Simulation summary

MgHgGePbP4 (I-4); PBE0; V/N: 24.2 Å³/atom